First-principles data

Mo₃Ru₅ [P6̄m2, hexagonal]
functional: r2SCAN
density of states within about 0.2 eV of the Fermi level: 0.883 states/eV per atom

VSnS₂Se₂ [P2/m, monoclinic], freestanding sheet, 2 monolayers
functional: r2SCAN+D3(BJ)
remark: doubtful: the cells may differ in a second way, such as a distortion that only some of them made, so their differences needn't come from the stated change
density of states within about 0.2 eV of the Fermi level: 0.372 states/eV per atom
spin polarisation near the Fermi level: 69.15 %
largest spin moment on one atom: 1.250 μB

ScAgGa, (100)-cut slab, thickness ≈ 9 Å, indexed as {11-20} in the underlying hexagonal cell, Au substituted for the outermost Ag
functional: r2SCAN
density of states within about 0.2 eV of the Fermi level: 0.649 states/eV per atom

β-Nb₂C(112̄0) surface, t_film = 8.1 Å
functional: PBEsol
density of states within about 0.2 eV of the Fermi level: 0.795 states/eV per atom

Ag₂CuSnTe₄(100) surface [I4̄2m, tetragonal], t_film = 6.1 Å
functional: BEEF-vdW
density of states within about 0.2 eV of the Fermi level: 0.608 states/eV per atom

Nb₂RuAl₃, (101̄0)-cut slab, ~13 Å thick, indexed on the ordered crystal's axes, outermost Al replaced by Ge
functional: PBEsol
density of states within about 0.2 eV of the Fermi level: 0.632 states/eV per atom

Ba₂IrO₃(010) surface [Immm, orthorhombic], t_film = 8.0 Å
functional: HSE03
density of states within about 0.2 eV of the Fermi level: 0.374 states/eV per atom

Nb8Mo, (110) film, about 14 Å thick, with Ta for the outermost Nb
functional: r2SCAN
density of states within about 0.2 eV of the Fermi level: 1.283 states/eV per atom